{"formula": "Cu2PdF6", "sg": "#15", "xc": "r²SCAN", "remark": "has imaginary modes", "phonon ω_min (imaginary modes negative) [cm^-1]": -28, "ω_max [cm^-1]": 575, "maximum ωLO(Γ) [cm^-1]": 575}
{"formula": "YIr2B2", "sg": "#70", "xc": "r²SCAN", "remark": "has imaginary modes", "phonon ω_min (imaginary modes negative) [cm^-1]": -10, "ω_max [cm^-1]": 837}
{"formula": "AlTiVO6", "sg": "#102", "xc": "r²SCAN", "remark": "has imaginary modes", "phonon ω_min (imaginary modes negative) [cm^-1]": -196, "ω_max [cm^-1]": 839}
{"formula": "Ga2Se5", "sg": "C2/m", "xc": "r²SCAN+rVV10", "remark": "has imaginary modes", "phonon ω_min (imaginary modes negative) [cm^-1]": -67, "ω_max [cm^-1]": 314}
{"formula": "ScVO4", "sg": "P21/c", "xc": "r²SCAN", "remark": "has imaginary modes", "phonon ω_min (imaginary modes negative) [cm^-1]": -346, "ω_max [cm^-1]": 813}
{"formula": "strontium dioxide (SrO2)", "sg": "#62", "xc": "r²SCAN", "remark": "has imaginary modes", "phonon ω_min (imaginary modes negative) [cm^-1]": -26, "ω_max [cm^-1]": 884}
{"formula": "indium orthotantalate (InTaO4)", "sg": "#65", "xc": "r²SCAN", "remark": "has imaginary modes", "phonon ω_min (imaginary modes negative) [cm^-1]": -12, "ω_max [cm^-1]": 827, "maximum ωLO(Γ) [cm^-1]": 813}
{"formula": "CaYCuSe3", "sg": "#63", "xc": "r²SCAN", "remark": "has imaginary modes", "phonon ω_min (imaginary modes negative) [cm^-1]": -20, "ω_max [cm^-1]": 243, "maximum ωLO(Γ) [cm^-1]": 243}